Simulation summary

## copper mercury gallium sulfide (Cu2HgGa2S5) in Cm, No. 8
MACE-MPA-0 (machine-learned potential) results
enthalpy of formation: -0.47 eV/atom

## Ga2AlAsSe3 in Cm
r2SCAN results
enthalpy of formation: -0.72 eV/atom

## potassium zinc cobalt hydride (K2ZnCoH6) in P-3m1, No. 164
LDA results
remark: doubtful: it includes the strain energy of another functional's geometry
enthalpy of formation: -0.31 eV/atom

## Hf2VS2Se4 in P-3m1, No. 164
PBEsol results
remark: doubtful: it includes the strain energy of another functional's geometry
enthalpy of formation: -1.22 eV/atom

## C8H4I2O2 in C2/c, No. 15
rVV10 results
enthalpy of formation: -0.14 eV/atom

## Cd7Se3Te4 in R3m, No. 160
r2SCAN results
enthalpy of formation: -0.63 eV/atom

## AgYS2O8 in C2/m, No. 12
MACE-MPA-0 (machine-learned potential) results
remark: doubtful: it relaxed to a cell whose proportions differ from the given one's by over 8%
enthalpy of formation: -1.93 eV/atom

## intermetallic Mg2LaPt in Cmcm, No. 63
PBEsol results
enthalpy of formation: -0.68 eV/atom

## anti-CdCl2-type Cs2O
MACE-MPA-0 (machine-learned potential) results
enthalpy of formation: -1.08 eV/atom
measured: formation enthalpy -346 kJ/mol (hexagonal, 298 K)

## Hf2Ti2SnS10 in C2/m
PET-MAD-S 1.6+D3(BJ) (machine-learned potential) results
enthalpy of formation: -1.50 eV/atom

## Rh4NiAuZn6 in I4/mmm
r2SCAN results
enthalpy of formation: -0.38 eV/atom

## Ag8Al3Ga3 in Pm, Pm order with 42% unlike pairs
PBEsol results
enthalpy of formation: -0.05 eV/atom

## CuTeBiSe in R3m, No. 160
r2SCAN results
enthalpy of formation: -0.08 eV/atom

## intermetallic FePd3Ni4 in I4/mmm, No. 139
HSE06 results
enthalpy of formation: -0.25 eV/atom

## HgGa4As4Se in R3m, No. 160
PET-MAD-S 1.6+D3(BJ) (machine-learned potential) results
enthalpy of formation: -0.40 eV/atom

## lanthanum zinc cadmium silicide (La6Zn4CdSi) in Cmmm, No. 65
BEEF-vdW results
remark: doubtful: it includes the strain energy of another functional's geometry
enthalpy of formation: -0.39 eV/atom